First-principles data

fluorine at the Σ5 [001](310) symmetrical tilt grain boundary in fcc iridium, segregant areal density 1.07 nm^-2
functional: RPBE
remark: the same calculation in r2SCAN missed its lab check
segregation energy from its most stable site in bulk Ir (negative if bound) (most stable site): -1.65 eV